First-principles data

Compound & Space group & System & Functional & Remark & Result \\
\hline
InIrMg₂O₆ & R3, no. 146 & Fe on the Ir site, substituted fraction x = 1/4 & r2SCAN & not the ground state & net spin moment of the cell 9 μB; largest spin moment on one atom 2.498 μB \\
Zr2ZnN & R-3m & (11-20) surface, 4.9 Å film & HISS+SOC & - & work function 3.60 eV \\